First-principles data

r2SCAN gives CrB-type ThPt a reflectance (450 nm) of 37 %, a reflectance (550 nm) of 50 %, a reflectance (633 nm) of 55 % and a reflectance (650 nm) of 56 %.
r²SCAN+rVV10 predicts that Br6 Pa1 Tl1 (space group C2/m) has an electrons per atom (filled shells, Br 4p) of 5.2 and a band centre from the valence band top (filled shells, Br 4p) of -1.35 eV.